Computed values

| Formula | Symmetry | Case | Theory | Remark | Substitution energy [eV] |
|---|---|---|---|---|---|
| Ta3Mo2 | I4/mmm | Mn substituting for Mo, 1 in 10 | r2SCAN+rVV10 | - | 0.33 |
| Pt2Cu4Al9 | R3 | Pb-on-Pt substitution (site 2 of 2), 1 out of 4 | DFT (r2SCAN) | - | 5.88 |
| M'-YTaO4 | - | Cu-on-Ta substitution, 1 out of 4 | GAM | doubtful: it includes the strain energy of another functional's geometry | 12.00 |
| ScZrRuIr | F-43m | Nb-on-Sc substitution, 1 out of 8 | DFT (r2SCAN) | - | 1.76 |
| Pt5Cu2Ga | Pbam | Ag-on-Cu substitution, 1 out of 8 | r2SCAN+rVV10+SOC | doubtful: it includes the strain energy of another functional's geometry | 0.72 |
| Heusler NbCo2Al | Fm-3m | vanadium-on-Nb substitution, 1 out of 8 | DFT (r2SCAN) | - | 0.24 |
| wurtzite InAs | P63mc | Ti substituting for In, 1 in 18 | DFT (LDA) | doubtful: it includes the strain energy of another functional's geometry | 0.17 |
| InGa2Al4N7 | R3m | S substituting for N (site 5 of 7), 1 in 21 | DFT (r2SCAN) | - | 2.54 |
| InTe-I | - | Ca-on-In substitution (10-fold site), 1 out of 16 | r2SCAN+SOC | doubtful: the cell's symmetry or starting geometry may have kept it from a lower structure | -2.25 |
| Y4InSnC2 | P-6m2 | Si-on-In substitution, 1 out of 4 | hybrid DFT (HSE06) | doubtful | 0.27 |
| CoNi3Al4 | C2/m | Pt-on-Co substitution, 1 out of 4 | hybrid DFT (HSE06) | doubtful: it includes the strain energy of another functional's geometry | -1.11 |
| Ag2ZnSiO4 | Pc | Au-on-Zn substitution, 1 out of 4 | r2SCAN+rVV10 | - | 4.46 |